According to r²SCAN+D4+SOC, C₁₀H₁₁NTe (P-1) (external pressure of 1 GPa) has a hole mass (harmonic mean over directions) of 2.544 m_e. According to LDA (VWN), zirconium germanate (ZrGeO₄) (Cmmm) has a hole mass (harmonic mean over directions) of 1.798 m_e. According to DFT-HSE06, AlFeMgNb (F-43m) (remark: doubtful) has a hole mass (harmonic mean over directions) of 0.627 m_e. At the rVV10 level, C6H5BrN2 (P-1) (remark: doubtful) shows a hole mass (harmonic mean over directions) of 3.588 m_e. According to r²SCAN+D4, C₁₁H₁₇NSe₃ (P1) (remark: doubtful: the cell isn't fully relaxed) has a hole mass (harmonic mean over directions) of 5.879 m_e. At the r²SCAN+D3(BJ) level, AsF₃S (Pnma) shows a hole mass (harmonic mean over directions) of 2.631 m_e. According to DFT-r2SCAN, GeMnRhTi (F-43m) has a hole mass (harmonic mean over directions) of 0.322 m_e, a shear modulus (Hill average) of 116.8 GPa, a Young's modulus (Hill average) of 298.2 GPa, an elastic constant C11 of 377.3 GPa and an elastic constant C12 of 145.2 GPa. At the MGGAC level, KLi2LaBr6 (R3) (remark: doubtful) shows a hole mass (harmonic mean over directions) of 3.629 m_e. At the DFT-PBEsol level, Mg2ScVO6 (R3) (remark: doubtful) shows a hole mass (harmonic mean over directions) of 3.276 m_e. According to DFT-PBEsol, HfNa₂PbSe₄ (P2/m) has a hole mass (harmonic mean over directions) of 0.371 m_e, a shear modulus (Hill average) of 23.98 GPa, a Young's modulus (Hill average) of 59.93 GPa, a Poisson's ratio (Hill average) of 0.250 and a longitudinal speed of sound in a polycrystal of 3.397 km/s. According to DFT-r2SCAN, Ag2SbGaTe4 (Aem2) has a hole mass (harmonic mean over directions) of 0.465 m_e and an energy relative to the Fmm2 order of 35.49 meV/atom. At the GLLB-SC level, tetragonal calcium titanate (I4/mcm) (remark: doubtful) shows a hole mass (harmonic mean over directions) of 2.283 m_e.